Calculated properties

With DFT-r2SCAN, we obtain for NiPt6Sb (nickel platinum antimonide) (Fmmm, no. 69) a shortest Pt–Pt distance of 2.75 Å, a shortest Ni–Pt bond length of 2.76 Å and a shortest Pt–Sb bond length of 2.76 Å.

With DFT-r2SCAN, we obtain for La3Pd4Ge2Si2 (Immm, no. 71) a per-atom electron population of the occupied Ge(4s) states of 1.4, an occupied Ge 4s band center relative to the Fermi level of -8.94 eV, a per-atom electron population of the occupied Ge(4p) states of 2.9, an occupied Ge 4p band center relative to the Fermi level of -3.03 eV, a per-atom electron population of the occupied Si(3p) states of 3.0 and an occupied Si 3p band center relative to the Fermi level of -2.44 eV.

With DFT-HSE06, we obtain for Ba7Ta2Nb4O21 (R-3m) a highest Nb on-site moment magnitude within atom-centered spheres of 0.44 μ_B.

Calculations on YPt2CuSi2 (yttrium platinum copper silicide) (P-3m1, no. 164) with DFT-r2SCAN yield a real dielectric function ε_1(633 nm) of -3.9 and an Im(ε) at 633 nm of 11.

With DFT-HSE06, we obtain for CdC10N2H8I2 (Cmmm, no. 65) a calculated minimum direct band gap of 3.07 eV, a calculated band gap with SOC of 2.43 eV and a calculated min. direct gap (incl. SOC) of 2.90 eV.

Calculations on the V-Fe compound VFe2 (I4/mmm, no. 139) with r²SCAN with spin–orbit coupling yield a magnetocrystalline anisotropy energy per unit volume of -1.09 MJ/m³, an E_MAE of -0.083 meV per magnetic atom and a μ₀M_spin of 1.09 T.

Calculations on CaSnO3 (R-3c) with DFT-r2SCAN yield an EFG V_zz (O) of 8.55 ×10²¹ V/m², an EFG asymmetry (O) of 0.03, a magnitude of e²qQ/h at the O site of 5.29 MHz and a frequency of the uppermost O NQR line of 1.59 MHz.

With DFT-r2SCAN, we obtain for the Ta-Co compound Ta5Co (Cmmm, no. 65) a reflectivity at 450 nm of 55 %, a reflectivity at 550 nm of 56 %, a reflectivity at 633 nm of 59 % and a reflectivity at 650 nm of 60 %.

Calculations on BaLa2MgO5 (barium lanthanum magnesium oxide) (Immm, no. 71) with DFT-r2SCAN yield a mean atomic volume of 16 Å³ per atom.

Calculations on CaZr2Rh3 (P4/mmm) with DFT-r2SCAN yield a mean Bader basin volume V_Bader of Ca of 13.7 Å^3, a mean Bader basin volume V_Bader of Zr of 13.1 Å^3 and a mean Bader basin volume V_Bader of Rh of 24.2 Å^3.

With DFT-HSE06, we obtain for LiCmF4 (I41/a) a calculated bandgap energy of 7.5 eV.

With r²SCAN+rVV10, we obtain for Sr3SbN (P63/mmc, no. 194) a per-atom electron population of the occupied Sb(5s) states of 1.8, a barycentre of the filled part of the Sb 5s band referenced to the valence band edge E_v of -8.51 eV, a per-atom electron population of the occupied Sb(5p) states of 4.9, a barycentre of the filled part of the Sb 5p band referenced to the valence band edge E_v of -1.68 eV, a per-atom electron population of the occupied N(2p) states of 4.8 and a barycentre of the filled part of the N 2p band referenced to the valence band edge E_v of -1.49 eV.

Calculations on Ba2Cu(AsO4)2 (C2/m) with r²SCAN+U yield a magnitude of e²qQ/h at the Cu site of 46.1 MHz, a frequency of the uppermost Cu NQR line of 23.1 MHz, an EFG V_zz (As) of 4.69 ×10²¹ V/m², an EFG asymmetry (As) of 0.84, a magnitude of e²qQ/h at the As site of 35.3 MHz and a frequency of the uppermost As NQR line of 19.6 MHz.

With DFT-r2SCAN, we obtain for the Sc-Ni-Al compound ScNi4Al8 (I4/mmm, no. 139) an ε_2 at 3 eV excluding the intraband (Drude) term of 17 and an ε_2 at 5 eV excluding the intraband (Drude) term of 12.

Calculations on Sc2MnRh5B2 (scandium manganese rhodium boride) (P4/mbm, no. 127) with DFT-r2SCAN yield a real dielectric function ε_1(633 nm) of 0.22 and an Im(ε) at 633 nm of 22.

With DFT-r2SCAN, we obtain for Ga5Al (Cmmm) a mean Bader charge on gallium atoms of -0.13 e and a mean Bader charge on aluminum atoms of 0.66 e.